Simulation summary

Q: What does PET-OMat-S (machine-learned potential) give for orthorhombic Sb₃GaO₄S₂ (space group Amm2, No. 38) (P = 8 GPa)?
A: The V/N is 15 Å^3/atom.